First-principles data

formula, space group, case, method, result
monoclinic AlSiPN4(10-1) slab, P2_1/m, -, r2SCAN, surface energy σ 1.62 J/m²
orthorhombic Be4PtPdB4, Pmmm, -, r2SCAN, V/N 8.7 Å³/atom
trigonal Ti2Mg4O3N3, P-3m1, -, r2SCAN, intermediate principal plasma energy normalized to the largest 1; integrated solar absorptance A_sol of an optically flat surface 71 %; luminous transmittance in daylight (200 nm film) 3 %; −Re(ε)/Im(ε) at a wavelength of 555 nm 0.00; spectral reflectance at 555 nm 19 %; ΔR between polarizations at 555 nm 12 points
tetragonal Al2ZnTe4, I-42m, "gap: G0W0, wavelength: 193, thickness: 500", "r2SCAN with independent particles and G0W0's gap, where absorption reaches 1 per μm", photon energy at which the absorption coefficient reaches 1 μm⁻¹ 2.93 eV
orthorhombic Sc3SeS2, Fddd, -, r2SCAN, density 4.14 g cm⁻³; ΔE vs. competing phases 39 meV per atom; cohesion energy 5.43 eV per atom; density of states at the Fermi level 0.50 per eV per atom
Ge4Re3Te3, Im-3m, -, r2SCAN+rVV10, V/N 19.0 Å³/atom
orthorhombic PbCa2, Pnma, "temperature: 600, bands: hse06, carriers: electrons, doping: 19", r2SCAN's bands fitted to HSE06's (with spin-orbit coupling), Eg of the adopted band structure in HSE06 with spin-orbit interaction 0.22 eV
WNiB, Cmcm, -, PBEsol, density 13.59 g cm⁻³; ΔE vs. competing phases 99 meV per atom; density of states at the Fermi level 0.51 per eV per atom